First-principles data

We ran HSE06 + spin-orbit coupling on conduction electrons in antimony selenide iodide [Pnma, #62] and found that its Seebeck coefficient at 900 K and a carrier concentration of 1e+18 cm⁻³ is -628 uV/K, its Seebeck coefficient at 900 K and a carrier concentration of 1e+19 cm⁻³ is -430 uV/K, its Seebeck coefficient at 900 K and a carrier concentration of 1e+20 cm⁻³ is -235 uV/K and its Seebeck coefficient at 900 K and a carrier concentration of 1e+21 cm⁻³ is -67 uV/K.